Computed values

- MgVSiO4(001) surface (space group Imma, no. 74): r²SCAN+U ionization potential (IP) 3.83 eV
- MnAl2Sn (space group P1): r²SCAN formation enthalpy -0.14 eV/atom